Simulation summary

According to DFT-PBEsol, Co1 Ni1 Si2 (110) (space group Pmm2) (film thickness 4.3 Å) has a surface energy of 1.54 J/m².
At the DFT (LDA) level, a (10-10) slab of N3 Nb1 Ta2 (slab thickness of about 14 Å, indexed in the ordered cell, N atoms nearest the surface replaced with P) shows a density of states within about 0.2 eV of the Fermi level of 0.357 states/eV per atom.